DFT results

Within TM, HgMoIr₂ (P4/mmm, #123) is found to have a V/N of 15.8 A^3/atom. Within HSE06+D3, C₇H₆FN₃O₄S₂ (P1, #1) (ε_biax = +1.2% in the (001) plane) is found to have a V/N of 11.3 A^3/atom. C₁₆H₁₁BrO (P2₁/c, #14) (at p = 3 GPa) was studied in r2SCAN+D3(BJ) (remark: doubtful: the cell isn't fully relaxed), where its calculated min. direct gap equals 1.831 eV. Within r2SCAN meta-GGA, ScGeTaO₆ (P4₂nm, #102) is found to have a calculated min. direct gap of 2.865 eV.